First-principles data

Within PBE, InVO$_4$ [Cmmm] is found to have a formation energy of -1.85 eV/atom.

Within PBEsol, Rh$_2$CoPtAl$_4$ [P4/mmm] is found to have a formation energy of -0.91 eV/atom.

Al2PAs [Pmm2] was studied in r2SCAN+D3(BJ) (remark: doubtful: it includes the strain energy of another functional's geometry), where its formation energy equals -0.66 eV/atom.

Within PET-OMat-S+D3(BJ) (machine-learned potential), Ga2TeSe [R3m] is found to have a formation energy of -0.41 eV/atom.

Lu$_3$Mn$_6$Sb$_2$ [Im-3m] was studied in PBE, where its formation energy equals -0.12 eV/atom.

Al$_2$ScIn$_3$N$_6$ [C2] was studied in PET-MAD-S 1.6 (machine-learned potential), where its formation energy equals -0.69 eV/atom.

Within rVV10, WNbS$_2$Te$_2$ [P3m1] is found to have a formation energy of -0.54 eV/atom.

Within PBE, HfMoN$_2$ [P-6m2] (remark: doubtful: it includes the strain energy of another functional's geometry) is found to have a formation energy of -0.87 eV/atom.

Within TPSS, KPb$_2$ [Fd-3m] is found to have a formation energy of -0.12 eV/atom.

Ag2In [P63/mmc] was studied in PW91 (remark: doubtful: it includes the strain energy of another functional's geometry), where its formation energy equals -0.01 eV/atom.

calcite-type ScBO3 [R-3c] was studied in PBEsol (remark: doubtful: it includes the strain energy of another functional's geometry), where its formation energy equals -3.11 eV/atom.

LiYZr$_2$O$_6$ [Amm2] was studied in SevenNet-0 (machine-learned potential), where its formation energy equals -3.05 eV/atom.

Sn9C [Cm] was studied in PET-OMAD-S (machine-learned potential), where its formation energy equals 0.28 eV/atom.

Within r²SCAN, Ga2NI [P-6m2] (remark: doubtful: it includes the strain energy of another functional's geometry) is found to have a formation energy of 0.04 eV/atom.

Ba$_4$ZnCdSn$_2$ [R-3m] was studied in SevenNet-0 (machine-learned potential), where its formation energy equals -0.52 eV/atom.

VCo$_2$PtSi$_2$ [P2$_1$/m] was studied in PBE (remark: doubtful: it includes the strain energy of another functional's geometry), where its formation energy equals -0.52 eV/atom.